Computed values

We ran HSE06 on MoPt<sub>2</sub> in Immm (-0.8% (100) biaxial strain) and found that its calculated band gap is 0.00 eV.
We ran SCAN+rVV10 on Mg3SOSe in Cc and found that its volume is 19.0 Å³ per atom.
We ran PBEsol+D3 on CN in Pnnm (+0.8% (010) biaxial strain) and found that its calculated band gap is 3.69 eV.
When Mg<sub>2</sub>Nb<sub>2</sub>Zr in I4/mmm (with the lattice vectors of Mg<sub>2</sub>Hf<sub>2</sub>Zr) is calculated with PBEsol (remark: without LO-TO splitting), the highest zone-center phonon is 216 cm⁻¹.
We ran B3LYP+SOC on MgHgTe<sub>2</sub> in P-4m2 (-0.5% (001) biaxial strain) and found that its volume is 35.9 Å³ per atom.
When LiYPdSi in F-43m is calculated with PBEsol (remark: without LO-TO splitting), the highest zone-center phonon is 360 cm⁻¹.
When ZrNbV<sub>2</sub>Ge<sub>2</sub> in P4mm is calculated with LDA, the volume is 15.3 Å³ per atom.
When MgPb<sub>2</sub>S<sub>3</sub> in Immm is calculated with HSE06, the calculated band gap is 1.16 eV.
We ran HSE06 on La2CuAu in Amm2 and found that its density of states within about 0.2 eV of the Fermi level is 0.610 states/eV per atom and its mean Fermi velocity is 3.916 10⁵ m/s.
We ran SevenNet-0 (machine-learned potential) on Pb<sub>2</sub>InO<sub>3</sub>F in P4/nmm and found that its lowest optical phonon at the zone centre (negative if imaginary) is -136.8 cm⁻¹.
When InAl<sub>2</sub>N<sub>3</sub> in I-4m2 (-0.5% (001) biaxial strain) is calculated with revPBE0, the calculated smallest direct gap is 3.683 eV.
We ran PBEsol on PbZn<sub>3</sub>Se<sub>2</sub>STe in Cm and found that its bulk modulus is 46 GPa.
When MgPb<sub>3</sub>S<sub>3</sub>Se in R3m is calculated with r2SCAN, the formation energy is -0.87 eV per atom.
When VInF<sub>3</sub> in Pm-3m is calculated with WC, the magnetic moment is 0.00 μB per atom.
When Ta<sub>2</sub>ZrSi<sub>3</sub>C<sub>6</sub> in P3m1 is calculated with PBEsol, the volume is 12.4 Å³ per atom.
When MgV<sub>2</sub>Se<sub>4</sub> in C2/m is calculated with rev-vdW-DF2, the density of states within about 0.2 eV of the Fermi level is 0.563 states/eV per atom.
When CdSc<sub>2</sub>InN in P4/mmm is calculated with r2SCAN, the lowest optical phonon at the zone centre (negative if imaginary) is 70.84 cm⁻¹, the resistivity from phonons at 300 K (in the basal plane) is 29.20 μΩ cm, the resistivity from phonons at 300 K (along c) is 38.93 μΩ cm, the electron-phonon coupling constant λ is 0.327 and the electrons' mean free path at 300 K is 6.752 nm.
When AuAlO<sub>2</sub> in Pna2<sub>1</sub> is calculated with PBEsol, the hole mass (harmonic mean over directions) is 0.909 m_e, the shear modulus (Hill average) is 31.29 GPa, the Young's modulus (Hill average) is 78.08 GPa, the Poisson's ratio (Hill average) is 0.247 and the longitudinal speed of sound in a polycrystal is 3.678 km/s.
When Pb<sub>2</sub>TiF<sub>8</sub> in C2/m is calculated with vdW-DF-cx (remark: doubtful: it includes the strain energy of another functional's geometry), the formation energy is -2.92 eV per atom.
When Sc<sub>2</sub>PdAu<sub>3</sub> in P4mm is calculated with PBEsol (remark: without LO-TO splitting), the highest zone-center phonon is 246 cm⁻¹.
We ran PBEsol on Na<sub>5</sub>HBr<sub>3</sub>F in Cm and found that its volume is 21.3 Å³ per atom.
We ran SevenNet-l3i5 (machine-learned potential) on Rb<sub>2</sub>KTeH in P4/mmm and found that its bulk modulus is 21 GPa.
When Na<sub>2</sub>Ga<sub>2</sub>O<sub>2</sub>SSe in Pm is calculated with r2SCAN, the static dielectric constant is 6.9.
When MgZnSSe in Cc is calculated with LDA, the volume is 22.1 Å³ per atom.